Simulation summary

Formula; Symmetry; Case; Theory; Remark; ΔE_sub [eV]
Cd1 Mg3 O4; P-4m2; Cu(Mg) center (site 2 of 2), substituted fraction x = 1/12; LDA; doubtful: it includes the strain energy of another functional's geometry; 4.9
B4 Hf1 Mg1; Pmmm; Li(Mg) center, substituted fraction x = 1/4; PBE; doubtful: it includes the strain energy of another functional's geometry; 0.2
bismuth oxysulfide (Bi₂O₂S); I4/mmm; N(O) center, substituted fraction x = 1/10; MACE-MPA-0 (machine-learned potential); -; 4.0
Cd1 Se2 Zn1; R3m; In(Zn) center, substituted fraction x = 1/7; RPBE; doubtful: it includes the strain energy of another functional's geometry; 0.8